Simulation summary

tetragonal MgNi2Ga(110) surface [P4/mmm, #123], 8.3 Å thick; LDA (remark: doubtful); density of electronic states g(E) within roughly 0.2 eV on either side of the Fermi level 0.491 states/eV per atom
tetragonal Ti3Pd2(110) surface [P4/mmm, #123], 6.0 Å thick; PBEsol; density of electronic states g(E) within roughly 0.2 eV on either side of the Fermi level 1.367 states/eV per atom; spin polarization near the Fermi level 3.63 %; largest local magnetic moment (spin contribution) 0.596 μB
tetragonal Ti2WSi2 [P4/mbm, #127]; vdW-DF-cx; density of electronic states g(E) within roughly 0.2 eV on either side of the Fermi level 0.403 states/eV per atom
monoclinic Sc8FeCu2(110) surface [C2/m, #12], 4.5 Å thick; PBEsol; density of electronic states g(E) within roughly 0.2 eV on either side of the Fermi level 1.375 states/eV per atom
monoclinic Ti3Ta2C4 [C2/m, #12]; PBEsol; density of electronic states g(E) within roughly 0.2 eV on either side of the Fermi level 0.322 states/eV per atom; G_VRH 155.0 GPa; isotropic Young's modulus in the Voigt–Reuss–Hill (VRH) scheme 382.4 GPa; Poisson's ratio νH in the Hill approximation 0.234; longitudinal wave speed cL in a polycrystal 7.030 km/s; vt (polycrystal) 4.145 km/s
rhombohedral Ba2MgAu6Al [R-3m, #166]; PBEsol; density of electronic states g(E) within roughly 0.2 eV on either side of the Fermi level 0.433 states/eV per atom; G_VRH 16.02 GPa; isotropic Young's modulus in the Voigt–Reuss–Hill (VRH) scheme 44.32 GPa; C11 105.8 GPa; C12 50.04 GPa; C13 46.32 GPa
Ba3Pd2Ge4, (110) surface slab, film thickness ~8 Å, plane indexed on the ordered lattice; PBEsol; density of electronic states g(E) within roughly 0.2 eV on either side of the Fermi level 0.673 states/eV per atom
rutile VO2(110) surface [P42/mnm, #136], 6.4 Å thick; r²SCAN; density of electronic states g(E) within roughly 0.2 eV on either side of the Fermi level 0.158 states/eV per atom; spin polarization near the Fermi level 100 %; largest local magnetic moment (spin contribution) 0.906 μB
tetragonal ZrTaC2(100) surface [P4/nmm, #129], 4.8 Å thick; vdW-DF-cx; density of electronic states g(E) within roughly 0.2 eV on either side of the Fermi level 0.443 states/eV per atom
orthorhombic MgLa2Co2 [Immm, #71]; rMS-RPBEl; density of electronic states g(E) within roughly 0.2 eV on either side of the Fermi level 0.657 states/eV per atom
tetragonal ZrPt7Ge2(100) surface [I4/mmm, #139], 4.0 Å thick; r²SCAN; density of electronic states g(E) within roughly 0.2 eV on either side of the Fermi level 0.625 states/eV per atom
Mg4ScRh5 [P4/mmm], (110) surface, 4.4 Å film; r²SCAN; density of electronic states g(E) within roughly 0.2 eV on either side of the Fermi level 1.043 states/eV per atom
monoclinic SrCu2In5(010) surface [C2/m, #12], 7.8 Å thick; HSE12; density of electronic states g(E) within roughly 0.2 eV on either side of the Fermi level 0.383 states/eV per atom
EuRu2As2, (101) surface slab, around 8 Å in thickness; PBEsol; density of electronic states g(E) within roughly 0.2 eV on either side of the Fermi level 1.415 states/eV per atom; spin polarization near the Fermi level 40.45 %; largest local magnetic moment (spin contribution) 6.755 μB
tetragonal SrRhNiSb2 [P4/nmm, #129]; PBEsol; density of electronic states g(E) within roughly 0.2 eV on either side of the Fermi level 0.720 states/eV per atom
CaRh2GaGe [I4mm], (100) surface, 10.4 Å film; HSE06; density of electronic states g(E) within roughly 0.2 eV on either side of the Fermi level 0.411 states/eV per atom
cubic MgYScAl(110) surface [F-43m, #216], 5.0 Å thick; vdW-DF3-opt2; density of electronic states g(E) within roughly 0.2 eV on either side of the Fermi level 1.710 states/eV per atom
monoclinic Ag8In3(110) surface [C2/m, #12], 7.4 Å thick; HISS (remark: doubtful); density of electronic states g(E) within roughly 0.2 eV on either side of the Fermi level 0.340 states/eV per atom
tetragonal BaMn2Ge2(101) surface [I4/mmm, #139], 7.7 Å thick; r²SCAN; density of electronic states g(E) within roughly 0.2 eV on either side of the Fermi level 0.392 states/eV per atom; spin polarization near the Fermi level 32.93 %; largest local magnetic moment (spin contribution) 3.265 μB
trigonal VW3CN3(11-20) surface [P3m1, #156], 5.7 Å thick; r²SCAN; density of electronic states g(E) within roughly 0.2 eV on either side of the Fermi level 0.497 states/eV per atom
orthorhombic CaNi2P4(010) surface [Fddd, #70], 9.2 Å thick; WC; density of electronic states g(E) within roughly 0.2 eV on either side of the Fermi level 0.452 states/eV per atom
hexagonal In2Se [P63/mmc, #194]; r²SCAN; density of electronic states g(E) within roughly 0.2 eV on either side of the Fermi level 0.302 states/eV per atom
tetragonal IrCuO4(110) surface [I41md, #109], 8.8 Å thick; r²SCAN; density of electronic states g(E) within roughly 0.2 eV on either side of the Fermi level 0.565 states/eV per atom
tetragonal TmNi2P2(100) surface [I4/mmm, #139], 3.8 Å thick; vdW-DF-cx+U+SOC (remark: doubtful: the run may have ended in a false, metastable or unconverged electronic or spin state); density of electronic states g(E) within roughly 0.2 eV on either side of the Fermi level 0.507 states/eV per atom; largest local magnetic moment (spin contribution) 0.714 μB; maximum absolute local orbital moment 1.596 μB
hexagonal Ti3Co2Al3(10-10) surface [P-62m, #189], 5.8 Å thick; WC; density of electronic states g(E) within roughly 0.2 eV on either side of the Fermi level 0.978 states/eV per atom
V3P [I-4], (100) surface, 11.6 Å film; HSE12s; density of electronic states g(E) within roughly 0.2 eV on either side of the Fermi level 0.414 states/eV per atom
FeCo3Pd2 [P-3m1]; r²SCAN+rVV10; density of electronic states g(E) within roughly 0.2 eV on either side of the Fermi level 0.773 states/eV per atom; spin polarization near the Fermi level -64.87 %; largest local magnetic moment (spin contribution) 2.996 μB
tetragonal V3W3N4(110) surface [P4mm, #99], 6.1 Å thick; r²SCAN+SOC; density of electronic states g(E) within roughly 0.2 eV on either side of the Fermi level 0.605 states/eV per atom
tetragonal La3CoBi [I4/mcm, #140]; r²SCAN; density of electronic states g(E) within roughly 0.2 eV on either side of the Fermi level 0.568 states/eV per atom
Y3PdAg2 [P4/mmm]; HSEsol; density of electronic states g(E) within roughly 0.2 eV on either side of the Fermi level 0.645 states/eV per atom
Co2Pt3 [I4/mmm], (110) surface, 3.8 Å film; HSE12s; density of electronic states g(E) within roughly 0.2 eV on either side of the Fermi level 0.370 states/eV per atom; spin polarization near the Fermi level -26.37 %; largest local magnetic moment (spin contribution) 2.627 μB
monoclinic AlCu(010) surface [P21/m, #11], 10.0 Å thick; PBEsol; density of electronic states g(E) within roughly 0.2 eV on either side of the Fermi level 0.367 states/eV per atom